## RbFr2At3 (space group P-3m1, No. 164)
r2SCAN shifted to the HSE06 gap+SOC results
onset of direct absorption at 1 per μm: 3.00 eV
calculated onset above band gap: 0.03 eV
onset of direct absorption at 10 per μm: 4.13 eV
direct absorption at 589 nm: 0.00 per μm
efficiency of an ideal solar cell 0.5 μm thick by direct absorption: 4.4 %

## C26H34N2O4 (space group P-1, No. 2)
r2SCAN+rVV10 results
electron density of states mass: 17 m_e
effective density of conduction states at 300 K: 1.8e+21 per cm³
distance to the next conduction band: 0.09 eV
hole mass: 6.8 m_e
hole density of states mass: 6.6 m_e
effective density of valence states at 300 K: 4.2e+20 per cm³

## barium tungsten oxide BaW2O6 (space group C2/m, No. 12)
r2SCAN+U results
bulk over shear modulus: 2.81
longitudinal sound speed: 4.34 km/s
transverse sound speed: 2.14 km/s
mean sound speed: 2.40 km/s
Debye temperature: 285 K
minimum lattice thermal conductivity: 0.77 W/(m K)

## Ag-Au-In compound Ag2Au3In2 (space group C2/m, No. 12)
r2SCAN results
mean Bader charge (Ag): -0.02 e
mean Bader charge (Au): -0.43 e
mean Bader charge (In): 0.67 e

## copper silicide Cu10Si3 (space group P63/m, No. 176)
r2SCAN results
mean Bader charge (Cu): -0.01 e
mean Bader charge (Si): 0.04 e

## Sr-Pd-Cu compound Sr2Pd2Cu15 (space group R-3m, No. 166)
r2SCAN results
mean Bader charge (Sr): 1.35 e
mean Bader charge (Pd): -0.39 e
mean Bader charge (Cu): -0.13 e

## CoPaON (space group P4/mmm)
r2SCAN results
unscreened plasma energy of free electrons: 3.20 eV
lowest plasmon: 15.12 eV
sunlight absorbed by an opaque piece: 66 %
daylight through a 10 nm film: 45 %
mean interband ε2 from 800 to 2500 nm: 4.2

## C12H30CdI10N6O6 (space group P-1)
r2SCAN+rVV10 results
mean Bader charge (N): -1.33 e
mean Bader charge (H): 0.23 e
mean Bader charge (Cd): 1.44 e
mean Bader charge (C): 0.73 e
mean Bader charge (O): -1.27 e
mean Bader charge (I): -0.15 e

## Hf-Ti-Mo-Pt compound HfTiMoPt (space group F-43m, No. 216)
r2SCAN results
volume: 16.6 Å³ per atom

## CrHgIO6 (space group P312, No. 149)
r2SCAN results
distance to the next valence band of its spin: 0.13 eV

## iron scandium osmium oxide Fe2ScOsO8 (space group Cmmm, No. 65)
r2SCAN+U results
mean Bader charge (Fe): 1.96 e
mean Bader charge (Sc): 2.13 e
mean Bader charge (Os): 2.76 e
mean Bader charge (O): -1.10 e

## La-Pd compound LaPd5 (space group Cmmm, No. 65)
r2SCAN results
interband ε2 (3 eV): 16
interband ε2 (5 eV): 10

## Cr12P7 (space group P-6)
r2SCAN results
energy of formation: -0.41 eV per atom

## sodium titanium chloride Na2Ti3Cl8 (space group C2/m, No. 12)
r2SCAN+U results
Curie Weiss temperature: -98 K

## thallium silver cerium bromide TlAg2CeBr6 (space group R3, No. 146)
r2SCAN+U shifted to the HSE06 gap results
refractive index at long wavelengths: 1.94
electronic permittivity: 3.76
refractive index at 589 nm: 1.99
birefringence at long wavelengths: 0.009
birefringence at 589 nm: 0.011
Abbe number: 26

## RbCa2NpO6 (space group R3), 237Np Mössbauer spectrum
r2SCAN results
isomer shift against NpAl2 (Np): -82 mm/s
quadrupole coupling (Np): 15.08 mm/s
field gradient Vzz (Np): 7.71 ×10²¹ V/m²
field gradient's asymmetry (Np): 0.00

## magnesium nickel iridium germanide Mg2NiIr3Ge4 (space group P-4m2, No. 115)
r2SCAN results
width of hyperbolic range: 0.00 eV
mean interband ε2 from 800 to 2500 nm: 45

## Sr-Ag-Ga-Al compound Sr2Ag3GaAl4 (space group P-4m2, No. 115)
r2SCAN results
electrons per atom (filled shells, Ag 4d): 9.7
band centre from the Fermi level (filled shells, Ag 4d): -5.50 eV
electrons per atom (filled shells, Ga 4s): 1.1
band centre from the Fermi level (filled shells, Ga 4s): -6.58 eV
electrons per atom (filled shells, Ga 4p): 2.5
band centre from the Fermi level (filled shells, Ga 4p): -2.98 eV

## hafnium titanium copper nitride HfTi2CuN (space group P4/mmm, No. 123)
r2SCAN results
nearest neighbours (Ti–N): 2.03 Å
nearest neighbours (Hf–N): 2.18 Å
nearest neighbours (Hf–Cu): 2.87 Å

## Ir2Zn (space group Cm)
r2SCAN results
elastic constant (C44): 124 GPa
elastic constant (C55): 116 GPa
elastic constant (C66): 104 GPa
elastic constant (C15): -24.6 GPa
elastic constant (C25): 6.2 GPa
elastic constant (C35): 19.0 GPa

## SrBi2O7B2 (space group P63/m, No. 176)
r2SCAN+rVV10 results
electrons per atom (filled shells, O 2p): 5.0
band centre from the valence band top (filled shells, O 2p): -2.87 eV

## ordered Rb0.5Li0.5F (space group C2/c, No. 15)
HSE06 results
calculated band gap: 8.58 eV

## cerium gallium bromide CeGaBr (space group P-3m1, No. 164)
r2SCAN+rVV10 results
net moment: 0.00 μB per atom

## potassium calcium scandium chloride KCaScCl6 (space group P-31c, No. 163)
r2SCAN+rVV10 results
calculated band gap: 4.66 eV